Simulation summary

Task: estimate the PBE result for 4H-SiC [P63mc].
Answer: total energy with respect to the P3m1 structure -458.8 meV atom⁻¹